With PBEsol on r²SCAN geometries, we obtain for a single Ta atom inserted into an amorphous SiN:H network with 20 at.% H (charge q = +1, EF − E_VBM = Eg/2, mean of the per-cell minimum-energy sites) (remark: not checked against measurements; the glass is a bond-switching model; the glass settled further in some cells) a solution energy relative to bulk Ta of 1.78 eV and a solution energy relative to a free Ta atom of -7.15 eV.
With RPBE//rev-vdW-DF2, we obtain for SiHCl3(a) → SiCl3(a) + H(a) on Si-terminated TaSi2(10-12) predosed to a coverage of 7.9 Cl atoms/nm² (lateral cell area: 1.53 nm²) (remark: the surface itself rearranges; counts from the reactant's rearranged layer; the top may be too high, as its layer is in a higher form than the reactant's; may include a further rebuilding of the surface) an ETS relative to the gas-phase reactant of 2.79 eV.
Calculations on Ir replacing Si in zinc-blende GeSi (ordered model, q = +1, n_def = 1×10²⁰ cm⁻³, without phonon-carrier scattering) with HSE06 (partly with r²SCAN force constants) + T-matrix and Boltzmann transport (remark: the same calculation in r2SCAN missed its lab check on dopants that give free carriers; from a small supercell, whose images affect the defect strongly; the real, disordered material conducts heat much less well) yield a mean phonon-defect scattering rate τ⁻¹ at 0.5 THz from the force-constant perturbation VK alone of 0.0067 ns⁻¹, a mean phonon-defect scattering rate τ⁻¹ at 1 THz from the force-constant perturbation VK alone of 0.10 ns⁻¹, a mean phonon-defect scattering rate τ⁻¹ at 1.5 THz from the force-constant perturbation VK alone of 0.50 ns⁻¹, a mean phonon-defect scattering rate τ⁻¹ at 2 THz from the force-constant perturbation VK alone of 1.7 ns⁻¹, a mean phonon-defect scattering rate τ⁻¹ at 3 THz from the force-constant perturbation VK alone of 42 ns⁻¹ and a mean phonon-defect scattering rate τ⁻¹ at 4 THz from the force-constant perturbation VK alone of 45 ns⁻¹.
With r²SCAN molecular dynamics, we obtain for the recoil ejection of Hf from the surface of amorphous HfO2 with 6.7 OH per 100 Å², then with 3.3 OH per 100 Å² replaced by Br (kick along the outward normal to the Hf atom, which has 5 Hf-O and 2 Hf-Br bonds to the surface and lies 3.55 Å below the highest atom, 1.19 nm² cell at 0 K, one trajectory after a recoil of 22.43 eV, the departing fragment being the kicked atoms with any ligands that hung on them, less any that have broken away) (remark: may be off, as the trajectory didn't conserve energy well; a learned potential made the glass) a force pulling the departing fragment back at t = 98.22 fs of 8.48 eV/Å, a force pulling the departing fragment back at t = 122.08 fs of 3.85 eV/Å, a force pulling the departing fragment back at t = 154.51 fs of -5.16 eV/Å, a force pulling the departing fragment back at t = 201.05 fs of -1.71 eV/Å, a force pulling the departing fragment back at t = 253.46 fs of -2.58 eV/Å and a force pulling the departing fragment back at t = 296.09 fs of -2.42 eV/Å.
Calculations on the tetragonal (P42/nmc) phase of Hf0.5Zr0.5O2 doped with Gd on 6.25% of cation sites, with 1.56% of the O sites vacant for charge compensation (epitaxially strained to the (001) plane of the polar phase at +2% biaxial strain, in its own lowest-energy orientation, single Hf15Zr15Gd2O63 SQS) with HSE06 on r²SCAN+rVV10 geometries (remark: not checked against measurements; the tetragonal cell is distorted, and is tetragonal only on average; 4f levels left out) yield a top of the occupied states relative to that of the polar orthorhombic Pca2_1 film, anion-aligned of 0.04 eV and a CBM relative to the polar Pca21 film's CBM, anion-aligned of 0.74 eV.
Calculations on Sb migration by the vacancy mechanism in 3C-SiC [F-43m] (path: the lowest for long-range travel, on Si's site, paired with a vacancy of Si, charge +1) with DFT (r2SCAN) (remark: not checked against measurements) yield a minimum eigenvalue of ΔPij = Pij(saddle) − ⟨Pij(ground state)⟩, averaged over orientations, P being the elastic dipole tensor (positive for expansion) of 5.2 eV, an intermediate principal value of the saddle-point elastic dipole tensor relative to the orientation-averaged ground state (positive = expansive) of 11.7 eV and a maximum eigenvalue of the elastic dipole difference P_saddle − ⟨Pgs⟩, with ⟨ ⟩ the average over orientations (positive = expansive) of 31.5 eV.
Calculations on monoclinic (P21/c) HfO2 with uncompensated vacancies on 3.12% of the O sites (clamped to the polar phase's (001) plane at -2% biaxial strain, in its own lowest orientation, Hf32O62 cell) with HSE06 on r²SCAN+rVV10 geometries (remark: not checked against measurements) yield a relative energy with respect to the ferroelectric Pca2_1 film of -49.1 meV per formula unit.
Calculations on Cl replacing O in cubic lanthana (dopant-favourable growth limit, (Δμ_Cl, Δμ_O) = (-4.39, -6.12) eV with respect to the elements) with r²SCAN with HSE06 band edges (remark: not converged with the cell's size; not checked against measurements) yield a formation energy (charge +1, Fermi level at VBM) of -2.57 eV and a midgap formation energy of -0.11 eV.
Calculations on interstitial Cu atom in the vicinity of the SiO2/Si3N4 interface (0.5 Å into the amorphous SiO2 from interface 2, bonded to 2 N + 2 O at charge +2, bonded to 1 N + 1 O + 2 Si at charge -1) with TASK (remark: one site in one model; not converged with the cell's size; its depth differs with its charge; the same calculation in HSE06 missed its lab check) yield an ε(+1/-1) − E_VBM, a-Si3N4 of 2.63 eV.
Calculations on Cu substituting for Au at the (111) coherent twin boundary in gold [Fm-3m, no. 225] (relative to the bulk site) with PBEsol on rescaled r²SCAN geometries (VASP) (remark: not checked against measurements) yield an E_seg (hexagonal stacking, 0.0 Å from the fault midplane) of 0.017 eV and a site energy at 2.4 Å from the fault center (cubic stacking) of 0.011 eV.
Calculations on the removal of one surface atom as WO2F2(g) on HF-dosed m-WO3(001), initially clean, at an uptake of 1.8 HF nm⁻² (A = 1.08 nm² per surface cell) with HSE06//r²SCAN+rVV10 (remark: not checked against measurements; an upper bound) yield a lowest removal energy found among the sites, with any ligands supplied by the surface of 3.31 eV.
Calculations on gaseous BH3 (name: borane) with binary-encounter-Bethe (BEB) theory on G0W0 levels//ωB97X-D3(BJ) (remark: not checked against measurements) yield a total electron impact ionisation cross-section at 15 eV of 0.270 Å², a total electron impact ionisation cross-section at 20 eV of 1.09 Å², a total electron impact ionisation cross-section at 30 eV of 2.30 Å², a total electron impact ionisation cross-section at 50 eV of 3.12 Å², a total electron impact ionisation cross-section at 70 eV of 3.23 Å² and a total electron impact ionisation cross-section at 100 eV of 3.06 Å².
With r²SCAN with semicore states, we obtain for an O atom (bonded to 2 In and 2 Zn at 1.97 to 2.19 Å) in a-InZnO (In:Zn = 1:2) (quenched, defect-free, sample ID 3) (remark: such values missed their lab check; a learned potential made the glass) a ¹⁷O QCC (C_Q) of 3.30 MHz.
With hybrid DFT (HSE06), we obtain for C on O's site next to Zn on Al's site in α-Al2O3 [R-3c] (charge 0, spin 1/2, about C1 symmetry, nucleus: O with 3 Al at 1.82 to 2.03 Å and 1 Zn at 2.11 Å, 2.55 Å from the atom with the most spin) (remark: this charge is never the stable one) a p-orbital spin population in the atom's PAW sphere of 0.055 electrons.
Calculations on an antiparallel bilayer of GaSe-type AlSe on SnS2 sliding from AbC AccA to AbC BaaB stacking (stacking order: bottom → top, anions: uppercase, in-plane lattices: strained to match) with r²SCAN+rVV10 (remark: not checked against measurements) yield an in-plane lattice parameter a of 3.699 Å, a SnS2 layer biaxial strain of 1.19 %, a biaxial strain of the GaSe-type AlSe layer of -1.14 %, a change in the vacuum-to-vacuum electric potential difference, top minus bottom of -43.9 mV, a reversible 2D polarisation P⊥ (half the absolute change in perpendicular dipole moment per unit area) of 0.194 pC/m and an interlayer binding energy (in AbC AccA stacking) of 14.93 meV/Å².
With r²SCAN+rVV10//rev-vdW-DF2, we obtain for the reaction CH3OH* → CH3* + OH* on Mo(110) precovered with 7.1 CO per nm² (1.12 nm² cell) (remark: the same calculation in rev-vdW-DF2 missed its lab check on clean surfaces' barriers; a lower path, on which other bonds change too, may exist; any barrier to entering the layer is left out) an ETS relative to the gas-phase reactant of -0.09 eV.